First-principles data

compound	case	method	remark	result
clean Mo(110)	band of the symmetric C-H stretch of CH3 bonded to C (one mode per cell) at the reacting site after the step EtSH → SEt* + H* (EtSH dissociates at a bond to H), 1.1 nm² supercell	rev-vdW-DF2	such values missed their lab check in r2SCAN+rVV10; the product may have lower forms	ν̃_harm 2932 cm⁻¹
the gas-phase dissociative ionization e⁻ + CH2ClCH2Cl → CH2ClCH2⁺ (rearranged) + Cl + 2 e⁻	parent molecule: 1,2-dichloroethane	ωB97M-V//ωB97X-D3(BJ)	-	reaction threshold energy from thermochemistry at 0 K 11.13 eV